Computed values

- TiVIr$_6$ (P$\bar{6}$m2), external pressure of 5 GPa: DFT-r2SCAN lattice parameter along the a axis 5.418 Å, length of lattice vector c 4.353 Å, density 18.79 g/cm3, average nearest-neighbor distance ⟨d$_{NN}$⟩ 2.678 Å, d$_{min}$(V–first shell) 2.675 Å, maximum first-shell V–neighbour separation r$_{max}$ 2.709 Å
- NaAgMnTe2 (Cm), at 1 GPa: DFT-r2SCAN lattice parameter along the a axis 7.802 Å, b lattice parameter 4.518 Å, length of lattice vector c 7.574 Å, density 5.486 g/cm3, average nearest-neighbor distance ⟨d$_{NN}$⟩ 2.836 Å, d$_{min}$(Mn–first shell) 2.728 Å
- TiTa2Ge6 (C222), +1.6% uniaxial strain along [001]: DFT-r2SCAN lattice parameter along the a axis 4.923 Å, b lattice parameter 8.544 Å, length of lattice vector c 6.874 Å, density 9.713 g/cm3, average nearest-neighbor distance ⟨d$_{NN}$⟩ 2.685 Å, d$_{min}$(Ge–first shell) 2.677 Å
- RbHg2InTe4 (I222): DFT-r2SCAN lattice parameter along the a axis 7.415 Å, b lattice parameter 9.006 Å, length of lattice vector c 9.528 Å, density 5.803 g/cm3, average nearest-neighbor distance ⟨d$_{NN}$⟩ 2.838 Å